formula, space group, system, theory, remark, result
HCOOH on AlN(0001) with the top Al atoms 75% NH2- and 25% NH3-covered, -, "coverage 1.00 per nm², reacted: split into CHO2 (unbound) and H (on N), 1 O-H bond opened", rev-vdW-DF2//r²SCAN+rVV10, not checked against measurements; the slab has an unscreened polarization field; other products may be lower, reactive adsorption energy from the gas (negative if exothermic) -0.87 eV
gas-phase reaction SiCl3I → SiCl3 + I, -, -, CCSD(T)//PBE0-D3(BJ), -, reaction enthalpy at 298 K 300.1 kJ/mol
third intermediate in the aqueous cleavage of the Si-N bond of SiF3-NHSi(OH)3 (a cluster model of silicon nitride) by HF with H3O⁺, -, "3 further explicit waters, etchant at 1 mol/L, its parts already together, associative path; at this point: adduct", ωB97M-V/SMD//B3LYP-D4, -, Si-N Wiberg bond order (bond to the leaving group) 0.44; intrinsic atomic orbital charge on the central Si 1.98 e; intrinsic atomic orbital charge on the leaving N -0.97 e; Si-O Wiberg bond order (new bond) 0.41
phenol adsorbed on α-cristobalite SiO2(101) with 2.4 OSiMe3 and 2.4 OH per nm², -, 0.61 intact molecules per nm², rev-vdW-DF2//r²SCAN+rVV10, "not checked against measurements; distant slab atoms move, so it may depend on the cell's size; one of several forms of this termination", adsorption energy (negative if bound) -0.85 eV
"polar orthorhombic (Pca21) Hf0.5Zr0.5O2 with Y on 3.12% of the cation sites, Sc on 3.12% of the cation sites and compensating vacancies on 1.56% of the O sites", -, "stress-free, one quasi-random Hf15Zr15YScO63 cell, uniform polarization reversal with oxygen crossing the cation planes, through Pbcm", r²SCAN, the same calculation in r2SCAN+rVV10 missed its lab check; real films switch at far lower fields, intrinsic coercive field from the path's steepest slope (forward) 17.6 MV/cm; intrinsic coercive field from the path's steepest slope (backward) 17.1 MV/cm
reaction Ru(CH2CHCHCH2)(PhEt)* → Ru(CH2CHCHCH2)* + PhEt* on Ru(0001) precovered with 1.3 PhEt per nm², -, "1.59 nm² cell, PhEt: ethylbenzene", optB88-vdW//rev-vdW-DF2, the same calculation in rev-vdW-DF2 missed its lab check on clean surfaces' barriers; the clean surface was searched harder than the layer; an earlier saddle may be higher, "energy of the transition state less that on the clean surface, both relative to the gas 0.55 eV"
rhombohedral perovskite AlLaO3, -, Ru at the Al position (RuAl), r²SCAN with HSE06 band edges, -, zero phonon line (hole capture at charge 0) 2.75 eV; relaxation energy (hole capture at charge 0) 0.83 eV; mean phonon energy (hole capture at charge 0) 79 meV; lower bound on the Huang Rhys factor (hole capture at charge 0) 10.4; classical barrier to nonradiative capture (hole capture at charge 0) 1.12 eV; emission width at 300 K (hole capture at charge 0) 0.63 eV
ordered Hf0.5Zr0.5O2, "Pc, monoclinic", "defect pair of Si at the Hf position and a vacancy on the O sublattice (SiHf–VO), polar orthorhombic phase, Hf and Zr in alternate (001) planes, charge -2, on the O site with 2 Hf at 2.04 to 2.13 Å and 1 Zr at 2.17 Å, atom: Si with 2 O at 1.73 to 1.74 Å, 1 Zr at 2.81 Å and 1 Hf at 2.89 Å, part of the defect", r²SCAN, -, Bader charge of Si (ground state) 0.97 e
polar Pca2₁ phase of ZrO2 with 6.25 cat.% Si, -, "(111) film, +1% biaxial strain, one Zr30Si2O64 SQS", PBEsol, not checked against measurements; the polar phase is strongly distorted, lattice constant a 5.283 Å; lattice constant b 5.070 Å; lattice constant c 5.051 Å
reaction of Ge(SiH3)(OH)2–SiH3 (model compound for SiGe) with HF and the H3O⁺ ion that cleaves the Ge–Si linkage in water, -, "associative mechanism, 3 additional explicit waters, preformed etchant complex at 1 mol/L", ωB97M-V/SMD//B3LYP-D4, this method missed its lab check, electronic energy of the reactant complex relative to the separated reactants -52.4 kJ/mol; electronic energy of the first transition state relative to the separated reactants (Ge-F forms and H transfer) -40.6 kJ/mol; electronic energy of the first intermediate relative to the separated reactants (adduct) -69.8 kJ/mol; electronic energy of the second transition state relative to the separated reactants (Ge-Si breaks and H transfer) 94.7 kJ/mol; electronic energy of the second intermediate relative to the separated reactants (with the bond broken and a new group on the center) 90.1 kJ/mol; electronic energy of the third transition state relative to the separated reactants (2 H transfers) 98.9 kJ/mol
clean m-HfO2(-111), -, "C atom (bonded to H and 2 C, and to Hf of the surface) of intact adsorbed acetylacetone (enol), adsorbed at a surface density of 0.76 × 10¹⁴ per cm²", r²SCAN on r²SCAN+rVV10 geometries, "at best metastable, as a reacted form is lower", "Bader charge of C (ground state) -0.15 e; Bader charge of C (with the core hole, counting its charge) -1.21 e; adsorbate's gain of Bader electrons with the core hole (which overstates the charge transfer) 0.26"
gaseous InMe2(SiCl3)⁻, -, "doublet, anion of: dimethyl(trichlorosilyl)indium", ωB97X-D3(BJ), -, zero-point energy 2.050 eV